First-principles data

| Compound | Space group | System | Theory | Result |
|---|---|---|---|---|
| Cu3Au-type Ni3In | - | (110) facet, terminated by NiIn over 2 Ni and, on the other side, terminated by 2 Ni over NiIn | DFT (r2SCAN) | surface energy averaged over both terminations 1.83 J m⁻²; azimuthally averaged mean surface stress (tensile > 0) 1.3 N/m |
| Tb4FeGa12 | Im-3m | (100) facet, terminated by Tb4Ga2 over Ga and, on the other side, terminated by Ga over FeGa8 | DFT (r2SCAN) | surface energy averaged over both terminations 1.33 J m⁻²; azimuthally averaged mean surface stress (tensile > 0) 1.0 N/m |
| cubic perovskite KMnF3 | Pm-3m | (100) surface, ending in KF over MnF2 and, on the other side, ending in MnF2 over KF | r2SCAN+U | surface energy averaged over both terminations 0.48 J m⁻²; filled surface-state level above Ev 0.27 eV; depth of empty surface states below the conduction band minimum 0.44 eV; azimuthally averaged mean surface stress (tensile > 0) 0.9 N/m |
| Ba6ZrS8 | Fm-3m | (100) surface, ending in Ba2ZrS4 over S and, on the other side, ending in S over Ba4S2 | r2SCAN+rVV10 | surface energy averaged over both terminations 0.42 J m⁻²; filled surface-state level above Ev 0.44 eV; azimuthally averaged mean surface stress (tensile > 0) 0.4 N/m |